Simulation summary

Crystal, Space group, System, Functional, Remark, Result
Ag3Zr2, #129, "(1 0 0) face, slab thickness = 3.5 Å", PBEsol, -, work function 3.81 eV
Al3Ti2, #139, "(1 0 0) face, slab thickness = 4.2 Å", HSE06, -, work function 3.68 eV
EuCdSn, P63mc, "(10-10) surface, 4.2 Å film", LDA+U+SOC, doubtful, "near-Fermi-level density of states (DOS, window half-width ≈ 0.2 eV) 0.700 states/eV per atom"
ordered Hf0.75Zr0.25Co, #166, "neutral Co antisite on the Hf site (site 2 of 2), 32-atom simulation cell", r2SCAN, -, "near-Fermi-level density of states (DOS, window half-width ≈ 0.4 eV) 0.426 states/eV per atom; spin polarization ratio near the Fermi energy 62.48 %; M_tot per cell 17.26 Bohr magnetons; highest spin magnetic moment among all atomic sites 2.174 Bohr magnetons"